Simulation summary

near-interface Si vacancy in SiO₂/Si₀.₇₅Ge₀.₂₅(110) with the Si₀.₇₅Ge₀.₂₅ strained to match Si, 8.7-Å depth into Si₀.₇₅Ge₀.₂₅ relative to interface 1, bonded to 4 Si atoms
functional: r²SCAN
remark: one site in one model; one charge is only metastable; a nearby site is lower; a lower state of another sort isn't counted; not converged with the cell's size; the same calculation in HSE06 missed its lab check
+2/+1 trap level above the Si₀.₇₅Ge₀.₂₅ valence band edge: -0.44 eV
+1/0 trap level above the Si₀.₇₅Ge₀.₂₅ valence band edge: -0.31 eV